At the optB86b-vdW level, Ru<sub>8</sub>Ge<sub>2</sub>BP (space group I4mm) (remark: doubtful: the cell and its end members may not have kept one structure) shows a mixing energy relative to Ru<sub>4</sub>GeP and Ru<sub>4</sub>GeB in the P4mm structure of 6.217 meV atom⁻¹.